| Crystal | System | Theory | Remark | ⟨d(H–Hf)⟩ over 2 Hf neighbors of the defect H [Å] |
|---|---|---|---|---|
| ferroelectric orthorhombic hafnium dioxide | interstitial H neighboring a vacant O site, C1-symmetric defect at the 3-fold O site, q = -3 | PBEsol at r2SCAN's lattice | the structure may be metastable in r2SCAN | 1.915 |